## HgCuAgSiS4 (I-4)
r²SCAN+rVV10 with the gap of HSE06, with independent particles results
imaginary refractive index k of the film at 248 nm: 1.29
Re(ñ) of the film at 248 nm: 3.06